## amorphous SiO₂ film surface with an areal OH density of 4.1/nm², reaction benzotriazole → C6H4N3* + H* (by N-H scission, opening one of the surface's Si-O bonds), slab cell with a surface area of 1.45 nm²
rev-vdW-DF2//r²SCAN+rVV10 results
remark: r2SCAN+rVV10 missed its lab check on barriers; one patch of a glass that a learned potential made; the slab has a lower form
activation barrier (from the adsorbed state): 1.81 eV
transition-state energy (relative to the separated reactants): 0.42 eV

## H-covered Si₀.₅Ge₀.₅(001)-2×1, coherently strained to Si (−2.0% in-plane strain), reaction H* + H* → H2(g) (recombinative desorption) at the two atoms of one dimer (Ge-H and Ge-H), lateral cell area of 2.36 nm²
RPBE//r²SCAN+rVV10 results
remark: r2SCAN+rVV10 missed its lab check on barriers; a higher saddle may lie on the way; one random arrangement of the alloy; other bonds change too; the surface rearranged as it relaxed
activation barrier: 2.01 eV
reverse barrier (from the adsorbed products): 1.11 eV